At the ωB97M-V//ωB97X-D3(BJ) level, a reaction intermediate of Ni(CH₂CHCH₂)₂ + BH₃ → NiH(CH₂CHCH₂) + BH₂CH₂CHCH₂ (ligand exchange, gas phase) (spin singlet, original and newly formed bonds coexisting) (remark: not checked against measurements) shows an enthalpy at 298 K relative to the separated reactants of -107.5 kJ/mol.
According to PW6B95-D3(BJ)//ωB97X-D3(BJ), the reactant-side complex (gas-phase protolysis, BCl₃ + CH₃OH → BCl₂OCH₃ + HCl) (2S+1 = 1) (remark: not checked against measurements) has an enthalpy at 298 K relative to the separated reactants of -44.0 kJ/mol.
According to PW6B95-D3(BJ)//ωB97X-D3(BJ), the reactant complex of the gas-phase ligand exchange TiF4 + Al(C2H5)3 → Ti(C2H5)F3 + Al(C2H5)2F (singlet) (remark: not checked against measurements) has an enthalpy at 298 K relative to the separated reactants of -28.4 kJ/mol.
According to r2SCAN-D4//ωB97X-D3(BJ), the initial complex of RhCl(CO)₂ with SiH(CH₃)₃ on the gas-phase ligand-exchange pathway to RhH(CO)₂ + SiCl(CH₃)₃ (2S+1 = 1) (remark: not checked against measurements) has an enthalpy at 298 K relative to the separated reactants of -97.0 kJ/mol.
According to PW6B95-D3(BJ)//ωB97X-D3(BJ), the initial complex of CuCl with SiH₂Cl₂ on the gas-phase ligand-exchange pathway to CuH + SiHCl₃ (2S+1 = 1) (remark: not checked against measurements) has an enthalpy at 298 K relative to the separated reactants of -83.3 kJ/mol.
According to ωB97M-V//ωB97X-D3(BJ), the reactant complex of the gas-phase reaction Ru(chd)(CO)2 + Si(OOH)(OSiH3)3 → RuH(OOSi(OSiH3)3)(chd)(CO)2 (singlet; second reactant: a molecular model of a hydroperoxide; surface modeled: silica; chd: 1,3-cyclohexadiene) (remark: not checked against measurements) has an enthalpy at 298 K relative to the separated reactants of -129.7 kJ/mol.
At the PBE0-D3(BJ)//ωB97X-D3(BJ) level, the reactant-side complex (gas-phase protolysis, RhCl(CO)₂ + CH₃OH → Rh(CH₃O)(CO)₂ + HCl) (2S+1 = 1) (remark: not checked against measurements) shows an enthalpy at 298 K relative to the separated reactants of -113.1 kJ/mol.
According to r2SCAN-D4//ωB97X-D3(BJ) (ωB97X-V for some structures), the reactant complex of the gas-phase abstraction Ru(chd)(CO)3 + OH → Ru(cyclo[CH2CHCHCHCHCH])(CO)3 + H2O (doublet; chd: 1,3-cyclohexadiene) (remark: not checked against measurements) has an enthalpy at 298 K relative to the separated reactants of -124.7 kJ/mol.
At the PW6B95-D3(BJ)//ωB97X-D3(BJ) level, the product complex (PC) for the silylation Ni(CH₂CHCH₂)₂(g) + Si₂H₆(g) → Ni(CH₂CHCH₂)(SiH₃)(g) + SiH₃CH₂CHCH₂(g) (2S+1 = 1) (remark: not checked against measurements) shows an enthalpy at 298 K relative to the separated reactants of -49.1 kJ/mol.
At the ωB97M-V//ωB97X-D3(BJ) level, a gas-phase oxidative-addition intermediate (reactants RhCl(PF₃) + SiH₄, product RhH(SiH₃)Cl(PF₃)) (triplet state, old and new bonds both present) (remark: not checked against measurements) shows an enthalpy at 298 K relative to the separated reactants of -58.3 kJ/mol.
According to PW6B95-D3(BJ)//ωB97X-D3(BJ), the product complex of the gas-phase reaction Al(CH3CH(CH3)O)(CH3)2 + SiF(OSiH3)3 → Al(CH3)2F + Si(OSiH3)3(OCH(CH3)2) (singlet; second reactant: a molecular model of a fluoride; surface modeled: silica) (remark: not checked against measurements) has an enthalpy at 298 K relative to the separated reactants of -136.2 kJ/mol.
At the r2SCAN-D4//ωB97X-D3(BJ) level, the product complex of the gas-phase reaction Hf(N(CH3)2)3Cp + SiH3NHSiH3 → Hf(N(SiH3)2)(N(CH3)2)2Cp + HN(CH3)2 (singlet; second reactant: a molecular model of an imide bridge; surface modeled: silicon nitride) (remark: not checked against measurements) shows an enthalpy at 298 K relative to the separated reactants of -58.9 kJ/mol.
According to ωB97M-V//ωB97X-D3(BJ), the reactant complex of the gas-phase oxidative addition Rh(C2H4)Cp + CH3OH → RhH(C2H4)(CH3O)Cp (2S+1 = 1) (remark: not checked against measurements) has an enthalpy at 298 K relative to the separated reactants of -70.6 kJ/mol.
According to r2SCAN-D4//ωB97X-D3(BJ), the reactant complex of the gas-phase ligand exchange Ir(EtCp)(cod) + Al(CH3)3 → Ir(CH3)(cod) + Al(EtCp)(CH3)2 (singlet; cod: 1,5-cyclooctadiene) (remark: not checked against measurements) has an enthalpy at 298 K relative to the separated reactants of -34.2 kJ/mol.
According to ωB97M-V//ωB97X-D3(BJ), the reactant complex of the gas-phase reaction Al(CH3CH(CH3)O)(CH3)2 + Si(OOH)(OSiH3)3 → Al(OOSi(OSiH3)3)(CH3CH(CH3)O)(CH3) + CH4 (singlet; second reactant: a molecular model of a hydroperoxide; surface modeled: silica) (remark: not checked against measurements) has an enthalpy at 298 K relative to the separated reactants of -96.5 kJ/mol.
According to PBE0-D3(BJ)//ωB97X-D3(BJ), the reactant complex of the gas-phase ligand exchange TaBr5 + AlCl3 → TaBr4Cl + AlBrCl2 (singlet) (remark: not checked against measurements) has an enthalpy at 298 K relative to the separated reactants of -57.8 kJ/mol.
According to PW6B95-D3(BJ)//ωB97X-D3(BJ), the product complex of the gas-phase ligand exchange TiBr4 + Al(CH3)3 → Ti(CH3)Br3 + Al(CH3)2Br (singlet) (remark: not checked against measurements) has an enthalpy at 298 K relative to the separated reactants of -72.8 kJ/mol.
According to PBE0-D3(BJ)//ωB97X-D3(BJ), the pre-reaction complex of the gas-phase reaction MoOCl₄ + C₆H₅OH → MoO(OC₆H₅)Cl₃ + HCl (singlet; second reactant: a molecular model of a phenolic hydroxyl; surface modeled: an oxidised carbon mask, or a resist) (remark: not checked against measurements) has an enthalpy at 298 K relative to the separated reactants of -46.4 kJ/mol.
At the ωB97M-V//ωB97X-D3(BJ) level, the post-reaction complex of the ligand exchange Al(CH₃)₃ + AlH₃ → AlH(CH₃)₂ + AlH₂(CH₃) in the gas phase (2S+1 = 1) (remark: not checked against measurements) shows an enthalpy at 298 K relative to the separated reactants of -140.3 kJ/mol.
At the r2SCAN-D4//ωB97X-D3(BJ) level, the post-reaction complex of the ligand exchange SiF₄ + Al(CH₃)₂Cl → SiClF₃ + Al(CH₃)₂F in the gas phase (2S+1 = 1) (remark: not checked against measurements) shows an enthalpy at 298 K relative to the separated reactants of 1.0 kJ/mol.
At the r2SCAN-D4//ωB97X-D3(BJ) level, the pre-reaction complex of the gas-phase reaction HfCl₄ + Si(NH₂)₄ → Hf(NH₂)Cl₃ + SiCl(NH₂)₃ (singlet; second reactant: a molecular model of an amino group; surface modeled: silicon nitride) (remark: not checked against measurements) shows an enthalpy at 298 K relative to the separated reactants of -148.3 kJ/mol.
At the PBE0-D3(BJ)//ωB97X-D3(BJ) level, a reaction intermediate of TiCl₄ + Al(C₂H₅)₃ → Ti(C₂H₅)Cl₃ + Al(C₂H₅)₂Cl (ligand exchange, gas phase) (spin singlet, original and newly formed bonds coexisting) (remark: not checked against measurements) shows an enthalpy at 298 K relative to the separated reactants of -56.2 kJ/mol.
According to ωB97M-V//ωB97X-D3(BJ), the reactant complex of the gas-phase oxidative addition RhCp + CH3OH → RhH(CH3O)Cp (triplet state) (remark: not checked against measurements) has an enthalpy at 298 K relative to the separated reactants of -63.9 kJ/mol.
At the PW6B95-D3(BJ)//ωB97X-D3(BJ) level, the post-reaction complex in the gas-phase reaction of CH₃CH₂OH with Si(O)(OSiH₃)₃ to give CH₂CH₂OH and Si(OH)(OSiH₃)₃ (doublet; second reactant: a molecular model of a non-bridging oxygen, which is an Si-O radical; surface modeled: silica) (remark: not checked against measurements) shows an enthalpy at 298 K relative to the separated reactants of -113.2 kJ/mol.